Crystal, Space group, Functional, Remark, Enthalpy of formation [eV/atom]
La3Cu, "Imm2, orthorhombic", WC, doubtful: it includes the strain energy of another functional's geometry, 0.04
V2ZrTaW4Si4, "Amm2, orthorhombic", PET-MAD-S 1.6 (machine-learned potential), -, -0.38
VIr4Ni3, "I4/mmm, tetragonal", BLYP, doubtful: it includes the strain energy of another functional's geometry, -0.13
ordered Sn0.5Ge0.5Ga2Se4, "R3m, rhombohedral", AM05, doubtful: it includes the strain energy of another functional's geometry, -0.33
LaCuO2, P63/mmc, DFT-HSE06, -, -2.49
CuCd2GaS4, "I-42m, tetragonal", DFT-PBEsol, -, -0.61
Ca3In4O9, "R32, rhombohedral", DFT-r2SCAN, -, -2.30
Bi4As2Se3, "P-3m1, trigonal", MACE-MPA-0+D3(BJ) (machine-learned potential), -, -0.23
Pb4SnSe2Te3, "Imm2, orthorhombic", DFT-r2SCAN, -, -0.51
FePtPdMn, "I-4m2, tetragonal", DFT (LDA), not the ground state; doubtful: it includes the strain energy of another functional's geometry, -0.01
SiSeS, "Pccm, orthorhombic", rev-vdW-DF2, doubtful: it relaxed to a cell whose proportions differ from the given one's by over 8%, -0.54
BaRu2SiP, I4mm, RPA@r²SCAN, -, -0.75
CoAgCu6, Pmm2, DFT-PBEsol, -, 0.14
CaAuGa3, "I4mm, tetragonal", DFT-PBEsol, -, -0.54
TaWV2GeSi, Pm, DFT-r2SCAN, -, -0.35
LaMn2SiN, "Cmcm, orthorhombic", DFT-r2SCAN, -, -0.92